Calculated properties

- amorphous Hf2Si2O5N2, reaction Hf-O + H2 → Hf-H + H-O of one molecule with one Hf-O bond, at one 2.33 Å bond picked as typical, with the attacked Hf bonded to 5 O and 2 N, and the leaving O to 1 Si and 2 Hf at angles of 87° and 108° to the bond: r2SCAN+rVV10 (remark: a learned potential made the glass; the attacked bond doesn't fully break) transition-state ΔZPE with respect to the free molecule and the bare glass 0.14 eV